3C-carborundum (F-43m, #216), Sr_C, defect charge of +4
functional: HSE06 (partly with r²SCAN force constants) + T-matrix
remark: not checked against measurements; the defect's scattering is probably a little low; a weak resonance can come from the cell's size; from a small supercell, whose images affect the defect strongly; rough, as an atom is too loosely held to be harmonic
resonance frequency for phonon scattering: 1.3 THz

carbon (Fd-3m, #227), Asᵢ, q = +1, 2 unpaired spins
functional: r²SCAN + T-matrix
remark: not checked against measurements; leaves out scattering by the defect's spin or reorientation
resonance frequency for phonon scattering: 5.9 THz